Calculated properties

| formula | symmetry | case | functional | lowest optical phonon frequency at Γ (imaginary shown as negative) [cm^-1] |
|---|---|---|---|---|
| Pb3SSe2 | P-3m1 | - | MACE-MPA-0 (machine-learned potential) | 34.66 |
| InNaSe2 | R-3m | uniaxially strained by +1.2% along [1-100] | PBEsol | 91.66 |